crystal  symmetry  case  method  result
monoclinic La-Ag-In compound La8Ag35In13  Pm, #6  spin polarisation off  r2SCAN meta-GGA  formation energy -0.27 eV per atom
rhombohedral Na3VO4·3H2O  R3, #146  -  r2SCAN meta-GGA  modulus of rigidity (G) 26 GPa; Young's modulus 66 GPa
tetragonal potassium cobalt oxide (KCoO2)  I-42d, #122  (213) surface plane  r2SCAN meta-GGA  specific surface energy 0.61 J m-2
cubic Ti-Cu-Ga compound Ti5Cu8Ga3  Pm-3m, #221  -  r2SCAN meta-GGA  magnetic moment 0.15 μB/atom